Formula & Space group & measured & Functional & Result \\
\hline
KPd(SO4)2 & No. 12 & - & r²SCAN & m_e*[010] 0.82 m_e; electron effective mass m_e* along the a direction 5.7 m_e \\
SnVCl6 & No. 163 & - & r²SCAN+U+rVV10 & m_n* parallel to the (001) plane 1.2 m_e; electron mass parallel to the c-axis 0.84 m_e \\
C11H12N4O3S & No. 2 & - & r²SCAN+rVV10 & slope of E_g versus pressure -106 meV/GPa; calculated dE_g/d ln V 1.56 eV; calculated V(∂E_g^dir/∂V) 1.57 eV; incompressibility K 14.8 GPa \\
Y2MgC & No. 194 & - & r²SCAN & volume 24.0 A^3/atom \\
Na3IO4 & No. 31 & - & r²SCAN & 5p orbital population per I atom (occupied states) 2.3; iodine 5p band centre (filled states only, valence band top at zero) -5.58 eV; 2p orbital population per O atom (occupied states) 5.1; oxygen 2p band centre (filled states only, valence band top at zero) -2.44 eV \\
SrCdSbBr & No. 166 & - & r²SCAN+rVV10 shifted to the HSE06 gap & long-wavelength refractive index 2.81; ε_inf 7.87; RI at 589 nm 3.23; birefringence Δn at long wavelengths 0.249; birefringence at 589 nm 0.406; lowest photon energy with direct absorption coefficient α_dir ≥ 1 μm⁻¹ 1.57 eV \\
YCrTiO5 & Pbam & - & r²SCAN+U & zz component of the Y electric-field-gradient tensor in its principal axis system 6.15 ×10²¹ V/m²; EFG asymmetry parameter η at the Y site 0.91; zz component of the Cr electric-field-gradient tensor in its principal axis system 0.39 ×10²¹ V/m²; EFG asymmetry parameter η at the Cr site 0.12; modulus of the chromium nuclear quadrupole coupling e²Qq/h 1.43 MHz; highest NQR transition frequency for Cr 0.715 MHz \\
Ge(SO4)2 & No. 12 & - & r²SCAN+rVV10 shifted to the HSE06 gap & lowest photon energy with direct absorption coefficient α_dir ≥ 1 μm⁻¹ 6.30 eV; calculated absorption onset relative to the band gap 0.56 eV; lowest photon energy with direct absorption coefficient α_dir ≥ 10 μm⁻¹ 6.93 eV; α_dir(589 nm) 0.00 per μm; ideal PCE at 0.5 μm absorber thickness (direct transitions only) 0.0 % \\
C6H6Cl2CuN4 & No. 4 & - & r²SCAN+rVV10 & mean Bader effective charge Q_B of Cu 1.07 e; mean Bader effective charge Q_B of C 0.65 e; mean Bader effective charge Q_B of N -1.31 e; mean Bader effective charge Q_B of H 0.26 e; mean Bader effective charge Q_B of Cl -0.66 e \\
Ba2BiCu3O6 & P4/mmm & - & r²SCAN & heat of formation -1.56 eV/atom \\
YMnB & No. 129 & - & r²SCAN+rVV10 & heat of formation -0.33 eV/atom \\
Sc2Mg2Au3 & No. 166 & - & r²SCAN & hyperbolic spectral bandwidth Δ(ħω) 0.00 eV; interband ε_2 averaged over 800–2500 nm 43 \\
Na2YAcSe4 & P2/m & - & r²SCAN+rVV10 & volume 27.6 A^3/atom \\
SrPdAu2 & R-3m & - & HSE & calculated bandgap 0.00 eV \\
Y8NiSn2 & No. 12 & - & r²SCAN & zz component of the Ni electric-field-gradient tensor in its principal axis system 5.42 ×10²¹ V/m²; EFG asymmetry parameter η at the Ni site 0.33; modulus of the nickel nuclear quadrupole coupling e²Qq/h 21.2 MHz; highest NQR transition frequency for Ni 10.8 MHz; zz component of the Sn electric-field-gradient tensor in its principal axis system 10.2 ×10²¹ V/m²; EFG asymmetry parameter η at the Sn site 0.20 \\
MgMoO4 & No. 141 & MgMoO4 (C2/m): formation enthalpy = -329.9 kcal/mol (298 K) & r²SCAN & heat of formation -2.40 eV/atom \\